crystal	symmetry	system	functional	remark	result
NaGeNO	Pca21	+1.5% shear strain between [001] and [010]	GGA-PBEsol	doubtful	d_min(Ge–first shell) 1.751 Å
GeSi11	C2	-	r2SCAN meta-GGA	-	d_min(Ge–first shell) 2.393 Å; longest Ge–X distance (X = first-shell neighbor) 2.396 Å